Calculated properties

Formula	System	Method	Remark	Valence band maximum below the vacuum level [eV]
ordered In0.375Ga0.625Se	atomically thin sheet, -1% equibiaxial in-plane strain	DFT-PBE	-	5.8
Ge2SSe	sheet, +2% uniaxial strain in its plane, at right angles to a shortest lattice vector, other dimensions held	HSE06@PBE	-	4.6
GaS	atomically thin sheet, uniaxially strained in-plane by +0.75%, normal to a shortest lattice vector	PBE+SOC	-	6.2
Bi2SSeTe	atomically thin sheet, +1.5% equibiaxial in-plane strain	HSE03	doubtful	6.3